Computed values

Within HSE06 ΔSCF on r2SCAN+rVV10 geometries, an F atom (bonded to Zr of the surface) of reacted CF2 (split into CHFO (with OH from the slab, on Zr) and F (on Zr)) on monoclinic ZrO2(-111) hydroxylated to 4.5 bridged OH groups/nm² (coverage 0.75 × 10¹⁴ cm⁻²) (remark: its lab check passed, but had no case like this; other products may be lower) is found to have a core-level F 1s binding energy (from the vacuum level of the adsorbate-free surface, calibrated to one measured line) of 688.36 eV. Within PBEsol ΔSCF on r2SCAN+rVV10 geometries, an F atom (in F5Mo; bonded to Mo; F-Mo 1.81 Å; one of 3 alike) of reacted MoF6 (split into F5Mo (on Hf and O) and F (on Hf)) on fluorinated m-HfO2(001) with 7.6 bridging F/nm² (coverage 0.95 × 10¹⁴ cm⁻²) (remark: its lab check passed, but had no case like this; one of several forms of this termination; the surface is metastable, as it has a lower form; other products may be lower; less sure, as electrons probably drifted into a level that the hole pulls down) is found to have a core-level F 1s binding energy (from the vacuum level of the adsorbate-free surface, calibrated to one measured line) of 691.56 eV. Within HSE06 ΔSCF on r2SCAN+rVV10 geometries, an F atom (bonded to Mo, and to Zn of the surface; one of 2 alike) of intact adsorbed MoF6 on wurtzite ZnO(10-10) fluorinated to 11.9 F/nm² (coverage 0.75 × 10¹⁴ cm⁻²) (remark: its lab check passed, but had no case like this; the surface is metastable, as it has a lower form; partly dissociated, with a bond stretched by over 18%; at best metastable, as a reacted form is lower; a bond of the surface opens) is found to have a core-level F 1s binding energy (from the vacuum level of the adsorbate-free surface, calibrated to one measured line) of 691.78 eV. Within r2SCAN ΔSCF on r2SCAN+rVV10 geometries, an F atom (bonded to Si of the surface) of reacted NF3 (split into FN (on Ge and Si), F (on Si) and F (on Ge)) on bare Si0.5Ge0.5(100) slab with surface dimers buckled in a p(2 × 2) pattern (coverage 0.82 × 10¹⁴ cm⁻²) (remark: one random arrangement of the alloy; other products may be lower) is found to have a core-level F 1s binding energy (from the vacuum level of the adsorbate-free surface, calibrated to one measured line) of 690.35 eV.